Calculated properties

| Crystal | System | Method | Remark | Calculated mean energy of the majority-spin Ge s level in the gap (above the valence band edge) [eV] | Calculated bottom of the majority-spin Ge s level in the gap (above the valence band edge) [eV] | Calculated top of the majority-spin Ge s level in the gap (above the valence band edge) [eV] | Filling of the majority-spin Ge s level in the gap [%] | Share on Ge of the majority-spin Ge s level in the gap [%] |
|---|---|---|---|---|---|---|---|---|
| InAlP2 (P-4m2) with Ge on 6.25% of the Al sites (6.8×10²⁰ cm⁻³) | ordered alloy, periodic array of neutral dopants, at the undoped r2SCAN lattice, no spin-orbit coupling | LAK on r²SCAN geometries | not checked against measurements | 1.75 | 1.60 | 1.84 | 100 | 29 |
| InAlP2 (P-4m2) at a substitutional Ge doping level of 1.4×10²¹/cm³ (12.5% of In positions) | neutral dopants arranged periodically in an ordered alloy, fixed undoped r2SCAN cell, without spin-orbit interaction | r2SCAN meta-GGA | not checked against measurements | 1.66 | 1.35 | 1.82 | 87 | 28 |